Calculated properties

## Mg4Rh7As6 [Im-3m], Mg_As^0 center, 34 atoms per supercell
r²SCAN results
DOS within ~0.4 eV of EF: 0.289 states/eV per atom